Calculated properties

BaSrAl4S8 in C222, orthorhombic by vdW-DF2 → CBM effective mass 0.34 m_e
Ta2WO6 in P4_2/mnm, tetragonal, (001) surface, 12.7 Å thick film by GGA-PBEsol → D(E) averaged from about 0.2 eV below to about 0.2 eV above EF 0.535 states/eV per atom
ZrInTe in I4/mmm, (100) surface, 8.0 Å film by GGA-PBEsol → specific surface energy 1.11 J m-2
Hg3STe2 in Imm2, orthorhombic, (100) surface, 6.7 Å thick film by DFT-LDA → IP 5.19 eV
Hf3Si2 in P4/mbm, tetragonal, Fe_Hf (6-fold site), 1/18 substitution by GGA-PBEsol → substitution energy E_sub 2.28 eV
Y2Cu4SnGe3 in C222, orthorhombic, Li_Cu (site 3 of 3), 1/12 substitution by HSE → D(E) averaged from about 0.4 eV below to about 0.4 eV above EF 0.264 states/eV per atom
Cu4GaGe in C2/m, monoclinic, neutral V_Ga, supercell of 24 atoms by GGA-PBEsol → D(E) averaged from about 0.4 eV below to about 0.4 eV above EF 0.292 states/eV per atom
Y4Ru2Ag in R-3m, rhombohedral, (0001) surface, 7.7 Å thick film by r²SCAN → D(E) averaged from about 0.2 eV below to about 0.2 eV above EF 0.546 states/eV per atom
Rb2TcCl2I4 in C2/m, monoclinic, (110) surface, 18.3 Å thick film by r²SCAN → work function Φ 5.44 eV
NaLi2TeF in P4/mmm, tetragonal by DFT-LDA → Debye temperature derived from elastic moduli 358.4 K
SnSiO4 in C2221 by MACE-MPA-0 (machine-learned potential) → heat of formation -2.22 eV per atom
RbLiCdS2 in C2/m, monoclinic by HSE → calculated largest gap near EF 2.914 eV, calculated HOMO-LUMO energy gap ΔEHL 2.914 eV
Au5In2 in C2/c, (001) surface, 15.0 Å film by r²SCAN (remark: doubtful: it includes the strain energy of another functional's geometry) → specific surface energy 0.81 J m-2
Ag3Sn in I4/mmm, tetragonal, Zn_Ag (site 1 of 2), 1/24 substitution by r²SCAN → D(E) averaged from about 0.4 eV below to about 0.4 eV above EF 0.284 states/eV per atom
Ti3In2 in R-3m, rhombohedral, (0001) surface, 4.9 Å thick film by r²SCAN → D(E) averaged from about 0.2 eV below to about 0.2 eV above EF 1.017 states/eV per atom, spin polarisation of the electronic states near the Fermi level 10.42 %, largest single-site spin moment (m_max) 1.188 μB
CsBiSTe in R3m, rhombohedral, neutral V_S, supercell of 28 atoms by r2SCAN0 (remark: doubtful) → calculated largest gap near EF 1.805 eV